Crystal & Symmetry & System & Functional & Remark & Result \\
\hline
orthorhombic CuRb$_{2}$Cl$_{2}$Br$_{2}$(110) slab & Cmce & 9.8 Å film & PBEsol & doubtful & magnetic moment per atom 0.14 μ_B/atom \\
Rh$_{8}$W & - & (110) slab, about 11 Å thick ({100} on the underlying cubic axes) & SG4 & - & work function φ 4.78 eV \\
monoclinic Y$_{6}$BS$_{5}$ & C2/m & - & r2SCAN & - & ΔH$_{f}$ -2.08 eV/atom \\
CuYP & - & (11$\bar{2}$0) slab, about 8 Å thick (on the ordered crystal's own axes) & HISS & - & N(E) within ~0.2 eV of E$_{F}$ 0.559 states/eV per atom \\
monoclinic GaIn$_{2}$Se$_{3}$ & C2/m & neutral Ga vacancy, 36-atom cell & r2SCAN+D3(BJ)-ATM & - & total spin moment m$_{s}$ of the cell 1 Bohr magnetons; largest on-site spin moment 0.460 Bohr magnetons \\
monoclinic PdRbCsSe$_{2}$ & C2/m & - & r2SCAN & - & elastic Debye temperature θ$_{D}$ 161.7 K \\
Ag3In & Pmmn & (100) surface, 7.1 Å film & r2SCAN & - & surface energy σ 0.79 J m-2 \\
trigonal CdTlSbCl$_{6}$(11$\bar{2}$0) slab & P312 & 6.8 Å film & HSEsol & - & computed band gap 4.51 eV \\
orthorhombic ScSe$_{5}$ & Cmcm & - & rVV10 & without LO-TO splitting & ω$_{max}$(Γ) 303 cm⁻¹ \\
orthorhombic ordered InP$_{0.2}$As$_{0.8}$(100) slab & Imm2 & 6.4 Å film & HSE06 & - & mean nearest-neighbour distance 2.595 Å; z$_{max}$ − z$_{min}$ of the slab's atomic positions 4.819 Å; shortest nearest-neighbor distance 2.518 Å \\
orthorhombic MoW$_{2}$(001) slab & Cmcm & 6.7 Å film & r2SCAN & - & surface energy σ 3.43 J m-2 \\
FeSeO3F & P21/c & neutral Se-on-Fe antisite, 48-atom cell & LDA+U & not the ground state & computed largest energy gap near the Fermi level 1.453 eV; computed energy of the lowest unoccupied state relative to the highest occupied state 0.000 eV \\